Simulation summary

compound, system, theory, remark, result
amorphous InGaZnO4 of low density (5.24 g/cm³), "O atom (bonded to 1 In, 1 Ga and 1 Zn; 3.66 Å from the defect) at interstitial H (charge -1; as a hydroxyl; nearest metals Zn at 2.6 Å, In at 2.7 Å, Ga at 3.4 Å, Ga at 3.5 Å and Zn at 3.6 Å)", LAK on r²SCAN geometries, "such values missed their lab check; a learned potential made the glass; metals trap two of the electrons, and in HSE06 such forms are almost never as stable as charge +1; includes a lasting rearrangement of the glass", NQCC C_Q for ¹⁷O 2.14 MHz
amorphous Ga-Zn-O with Ga:Zn = 5:1, "O atom (bonded to 3 Ga; to 3 Ga and 1 Zn without the defect; 2.03 Å from the defect) at an O vacancy (charge 0; the missing O was bonded to 3 Ga; nearest metals Ga at 1.5 Å, Ga at 1.7 Å, Ga at 2.4 Å, Ga at 3.1 Å and Ga at 3.4 Å)", DFT (r2SCAN), such values missed their lab check; a learned potential made the glass, NQCC C_Q for ¹⁷O 5.42 MHz; EFG asymmetry parameter η 0.48
amorphous In-Ga oxide (In:Ga = 2:1), "O atom (bonded to 2 In and 1 Ga at 1.81 to 2.28 Å), defect-free, quenched sample 8", DFT (r2SCAN), such values missed their lab check; a learned potential made the glass, NQCC C_Q for ¹⁷O 5.01 MHz; EFG asymmetry parameter η 0.52
amorphous In-Zn oxide (In:Zn = 1:5), "O atom (bonded to 1 In and 3 Zn; 3.58 Å from the defect) at interstitial H (charge +1; as a hydroxyl; nearest metals Zn at 2.2 Å, Zn at 2.3 Å, Zn at 2.4 Å, Zn at 2.5 Å and Zn at 2.6 Å)", LAK on r²SCAN geometries, such values missed their lab check; a learned potential made the glass, NQCC C_Q for ¹⁷O -2.80 MHz
amorphous In-Ga-Zn oxide (In:Ga:Zn = 1:2:1), "O atom (bonded to 2 In and 2 Zn; 3.68 Å from the defect) at interstitial H (charge -1; as a hydroxyl; nearest metals Ga at 2.3 Å, Ga at 2.4 Å, In at 2.5 Å, Ga at 2.6 Å and In at 2.9 Å)", HSE06 on r²SCAN geometries, "such values missed their lab check; a learned potential made the glass; metals trap two of the electrons, and in HSE06 such forms are almost never as stable as charge +1; includes a lasting rearrangement of the glass", NQCC C_Q for ¹⁷O 1.62 MHz
amorphous 10:1:1 indium-gallium-zinc oxide, "O atom (bonded to 4 In; 3.80 Å from the defect) at two interstitial H from a split H2 (charge 0; as one H on metal and a hydroxyl; the metals nearest to either H are In at 1.9 Å, In at 2.0 Å, In at 2.5 Å, In at 2.6 Å and In at 2.7 Å)", DFT (r2SCAN), such values missed their lab check; a learned potential made the glass, NQCC C_Q for ¹⁷O -2.03 MHz; EFG asymmetry parameter η 0.30
amorphous In-Ga-O with In:Ga = 1:5, "O atom (neighbours Ga at 1.81 Å (which has 4 O), In at 2.18 Å (6 O), In at 2.32 Å (5 O); 3.13 Å from the defect) at an O vacancy holding one H (charge -1; as H on metal; the missing O was bonded to 1 In and 2 Ga; nearest metals Ga at 1.7 Å, In at 1.9 Å, Ga at 2.1 Å, Ga at 3.1 Å and Ga at 3.6 Å)", HSE06 on r²SCAN geometries, "such values missed their lab check; a learned potential made the glass; metals trap two of the electrons, and in HSE06 such forms are almost never as stable as charge +1", NQCC C_Q for ¹⁷O -3.93 MHz; EFG asymmetry parameter η 0.65
amorphous 4:1:1 indium-gallium-zinc oxide, "O atom (bonded to 2 In and 1 Ga; 2.88 Å from the defect) at an O vacancy holding one H (charge +1; as H on metal; the missing O was bonded to 3 In and 1 Zn; nearest metals In at 2.2 Å, In at 2.3 Å, Zn at 2.5 Å, In at 2.6 Å and Ga at 3.3 Å)", HSE06 on r²SCAN geometries, such values missed their lab check; a learned potential made the glass, NQCC C_Q for ¹⁷O 3.61 MHz
amorphous 3:1:1 indium-gallium-zinc oxide, "O atom (bonded to 1 In, 1 Ga and 1 Zn; 3.49 Å from the defect) at an O vacancy with one H 3.6 Å away (charge -1; as H on metal; the missing O was bonded to 3 In; the metals nearest to the vacant site are Ga at 1.7 Å, In at 1.7 Å, In at 2.3 Å, In at 3.1 Å and In at 3.1 Å)", LAK on r²SCAN geometries, "such values missed their lab check; a learned potential made the glass; it may ionize in a larger cell; metals trap two of the electrons, and in HSE06 such forms are almost never as stable as charge +1", NQCC C_Q for ¹⁷O 4.75 MHz
amorphous Ga-Zn-O with Ga:Zn = 1:5, "O atom (bonded to 4 Zn; 3.08 Å from the defect) at an O vacancy holding one H (charge -1; as H on metal; the missing O was bonded to 1 Ga and 3 Zn; nearest metals Zn at 1.6 Å, Zn at 2.2 Å, Zn at 2.2 Å, Ga at 2.3 Å and Zn at 3.3 Å)", DFT (r2SCAN), "such values missed their lab check; a learned potential made the glass; it may ionize in a larger cell; metals trap two of the electrons, and in HSE06 such forms are almost never as stable as charge +1", NQCC C_Q for ¹⁷O 2.22 MHz; EFG asymmetry parameter η 0.36
amorphous 2:3:1 indium-gallium-zinc oxide, "O atom (bonded to 1 In and 2 Ga; 2.82 Å from the defect) at an O vacancy with one H 4.2 Å away (charge -1; as H on metal; the missing O was bonded to 2 In and 2 Ga; the metals nearest to the vacant site are In at 1.6 Å, Zn at 1.8 Å, Ga at 1.9 Å, Ga at 3.1 Å and Ga at 3.6 Å)", LAK on r²SCAN geometries, "such values missed their lab check; a learned potential made the glass; it may ionize in a larger cell; metals trap two of the electrons, and in HSE06 such forms are almost never as stable as charge +1", NQCC C_Q for ¹⁷O 4.55 MHz
amorphous In-Zn-O with In:Zn = 1:3, "O atom (bonded to 3 In and 1 Zn; 3.12 Å from the defect) at an O vacancy (charge +2; the missing O was bonded to 2 In and 2 Zn; nearest metals In at 2.4 Å, In at 2.5 Å, Zn at 2.5 Å, Zn at 2.9 Å and Zn at 2.9 Å)", HSE06 on r²SCAN geometries, such values missed their lab check; a learned potential made the glass, NQCC C_Q for ¹⁷O -5.07 MHz
amorphous In-Ga-O with In:Ga = 1:2, "O atom (bonded to 3 In and 1 Ga at 1.93 to 2.29 Å), defect-free, melt-quenched sample 3", DFT (r2SCAN), such values missed their lab check; a learned potential made the glass, NQCC C_Q for ¹⁷O 2.30 MHz; EFG asymmetry parameter η 0.76
amorphous In-Ga-Zn oxide (In:Ga:Zn = 3:2:1), "O atom (bonded to 1 In, 2 Ga and 1 Zn at 1.99 to 2.09 Å), defect-free, quenched sample 8", DFT (r2SCAN), such values missed their lab check; a learned potential made the glass, NQCC C_Q for ¹⁷O -2.21 MHz; EFG asymmetry parameter η 0.32
amorphous In-Ga-Zn oxide (In:Ga:Zn = 1:4:1), "O atom (bonded to 1 In and 2 Ga; 3.49 Å from the defect) at an O vacancy holding one H (charge +1; as H on metal; the missing O was bonded to 1 In and 2 Ga; nearest metals Ga at 1.8 Å, Ga at 1.9 Å, In at 2.4 Å, Ga at 3.2 Å and Ga at 3.5 Å)", DFT (r2SCAN), "such values missed their lab check; a learned potential made the glass; the sign means little, as η is near 1", NQCC C_Q for ¹⁷O -4.10 MHz; EFG asymmetry parameter η 1
amorphous In-Zn oxide (In:Zn = 1:2), "O atom (bonded to 1 In and 4 Zn; to 4 Zn without the defect; 2.82 Å from the defect) at an O vacancy (charge 0; the missing O was bonded to 2 In and 2 Zn; nearest metals Zn at 2.1 Å, Zn at 2.2 Å, In at 2.3 Å, In at 2.6 Å and Zn at 3.3 Å)", HSE06 on r²SCAN geometries, "such values missed their lab check; a learned potential made the glass; the sign means little, as η is near 1", NQCC C_Q for ¹⁷O 2.45 MHz
amorphous In-Zn-O with In:Zn = 2:1, "O atom (bonded to 3 In and 1 Zn; 2.69 Å from the defect) at an O vacancy holding one H (charge +1; as H on metal; the missing O was bonded to 2 In and 2 Zn; nearest metals Zn at 1.8 Å, Zn at 2.0 Å, In at 2.1 Å, In at 3.0 Å and In at 3.7 Å)", LAK on r²SCAN geometries, such values missed their lab check; a learned potential made the glass; includes a lasting rearrangement of the glass, NQCC C_Q for ¹⁷O -1.45 MHz
amorphous 4:2:3 indium-gallium-zinc oxide, "O atom (bonded to 1 In, 1 Ga and 1 Zn; 3.28 Å from the defect) at an O vacancy holding one H (charge -1; as H on metal; the missing O was bonded to 1 In, 1 Ga and 2 Zn; nearest metals Ga at 1.7 Å, Zn at 1.9 Å, Zn at 1.9 Å, In at 2.6 Å and Ga at 3.2 Å)", HSE06 on r²SCAN geometries, "such values missed their lab check; a learned potential made the glass; metals trap two of the electrons, and in HSE06 such forms are almost never as stable as charge +1", NQCC C_Q for ¹⁷O 6.26 MHz
am-Ga2O3, "O atom (bonded to 3 Ga; 2.72 Å from the defect) at interstitial H (charge -1; as H on metal; nearest metals Ga at 1.5 Å, Ga at 2.2 Å, Ga at 2.7 Å, Ga at 2.8 Å and Ga at 2.9 Å)", HSE06 on r²SCAN geometries, such values missed their lab check; a learned potential made the glass; usually not the lowest form at this charge, NQCC C_Q for ¹⁷O 6.54 MHz
amorphous 1:3:6 indium-gallium-zinc oxide, "O atom (bonded to 1 Ga and 2 Zn at 1.87 to 2.01 Å), defect-free, melt-quenched sample 5", HSE06 on r²SCAN geometries, such values missed their lab check; a learned potential made the glass, NQCC C_Q for ¹⁷O -5.42 MHz
amorphous In-Zn-O with In:Zn = 5:1, "O atom (bonded to 4 In; 2.61 Å from the defect) at interstitial H (charge +1; as a hydroxyl; nearest metals Zn at 2.4 Å, In at 2.6 Å, In at 2.7 Å, In at 3.0 Å and In at 3.1 Å)", HSE06 on r²SCAN geometries, such values missed their lab check; a learned potential made the glass, NQCC C_Q for ¹⁷O 3.74 MHz
amorphous Ga-Zn-O with Ga:Zn = 1:1, "O atom (bonded to 1 Ga and 3 Zn; 3.82 Å from the defect) at an O vacancy holding one H (charge -1; as H on metal; the missing O was bonded to 2 Ga and 1 Zn; nearest metals Zn at 1.7 Å, Ga at 1.7 Å, Ga at 2.1 Å, Zn at 3.4 Å and Ga at 3.5 Å)", DFT (r2SCAN), such values missed their lab check; a learned potential made the glass; metals trap two of the electrons, NQCC C_Q for ¹⁷O 3.57 MHz; EFG asymmetry parameter η 0.54
amorphous In-Zn-O with In:Zn = 1:1, "O atom (bonded to 2 In and 2 Zn; 3.86 Å from the defect) at interstitial H (charge +1; as a hydroxyl; nearest metals In at 2.6 Å, In at 2.7 Å, In at 2.7 Å, In at 2.8 Å and In at 2.9 Å)", LAK on r²SCAN geometries, such values missed their lab check; a learned potential made the glass, NQCC C_Q for ¹⁷O -1.40 MHz
amorphous In-Ga-O with In:Ga = 1:1, "O atom (bonded to 1 In and 2 Ga at 1.84 to 2.18 Å) (the lower in coupling of 2 such), defect-free, melt-quenched sample 7", DFT (r2SCAN), such values missed their lab check; a learned potential made the glass, NQCC C_Q for ¹⁷O 4.70 MHz; EFG asymmetry parameter η 0.77
amorphous Ga-Zn-O with Ga:Zn = 1:2, "O atom (bonded to 2 Ga and 1 Zn; to 2 Ga and 2 Zn without the defect; 3.46 Å from the defect) at an O vacancy with one H 3.9 Å away (charge -1; as H on metal; the missing O was bonded to 1 Ga and 3 Zn; the metals nearest to the vacant site are Zn at 1.5 Å, Zn at 1.6 Å, Zn at 1.8 Å, Zn at 2.0 Å and Zn at 3.3 Å)", HSE06 on r²SCAN geometries, "such values missed their lab check; a learned potential made the glass; metals trap two of the electrons, and in HSE06 such forms are almost never as stable as charge +1", NQCC C_Q for ¹⁷O 4.87 MHz
amorphous Ga-Zn-O with Ga:Zn = 2:1, "O atom (bonded to 3 Ga; 3.08 Å from the defect) at an O vacancy (charge 0; the missing O was bonded to 2 Ga and 1 Zn; nearest metals Ga at 1.4 Å, Zn at 1.7 Å, Ga at 1.8 Å, Zn at 3.3 Å and Ga at 3.5 Å)", LAK on r²SCAN geometries, such values missed their lab check; a learned potential made the glass, NQCC C_Q for ¹⁷O 3.86 MHz
amorphous In-Ga-Zn oxide (In:Ga:Zn = 1:3:2), "O atom (bonded to 2 Ga and 2 Zn; 3.13 Å from the defect) at an O vacancy holding two H (charge +2; as one H on metal and a hydroxyl; the missing O was bonded to 1 Ga and 3 Zn; nearest metals Zn at 1.8 Å, Zn at 1.9 Å, Ga at 2.2 Å, Zn at 2.9 Å and Ga at 3.3 Å)", DFT (r2SCAN), such values missed their lab check; a learned potential made the glass, NQCC C_Q for ¹⁷O 3.33 MHz; EFG asymmetry parameter η 0.19
amorphous 5:1:6 indium-gallium-zinc oxide, "O atom (bonded to 2 In, 1 Ga and 1 Zn; 3.28 Å from the defect) at interstitial H (charge +1; as a hydroxyl; nearest metals In at 2.5 Å, In at 2.6 Å, In at 2.7 Å, Ga at 2.7 Å and Zn at 3.0 Å)", HSE06 on r²SCAN geometries, such values missed their lab check; a learned potential made the glass, NQCC C_Q for ¹⁷O -2.30 MHz
amorphous In-Ga-Zn oxide (In:Ga:Zn = 3:1:2), "O atom (bonded to 1 In, 2 Ga and 1 Zn; 2.39 Å from the defect) at an O vacancy with one H 2.8 Å away (charge -1; as H on metal; the missing O was bonded to 2 In, 1 Ga and 1 Zn; the metals nearest to the vacant site are In at 1.5 Å, In at 2.1 Å, Zn at 2.2 Å, Ga at 2.2 Å and Ga at 3.4 Å)", HSE06 on r²SCAN geometries, "such values missed their lab check; a learned potential made the glass; metals trap two of the electrons, and in HSE06 such forms are almost never as stable as charge +1; the sign means little, as η is near 1", NQCC C_Q for ¹⁷O 2.62 MHz